- Ga on Sn's site beside a vacancy of S in free-standing monolayer 1T-SnS2: r²SCAN+rVV10 (remark: not checked against measurements) binding energy (positive if they attract) (between neutral defects) 1.76 eV
- Y_Mo+V_Se defect complex in free-standing 2H-MoSe2 single layer: r²SCAN+rVV10 (remark: not checked against measurements) binding energy (positive if they attract) (between neutral defects) 0.75 eV